Calculated properties

At the DFT-r2SCAN level, ThGeMoO7 (space group R3m) shows a mass density of 3.54 g/cm^3 and a cohesive energy of 6.08 eV atom⁻¹.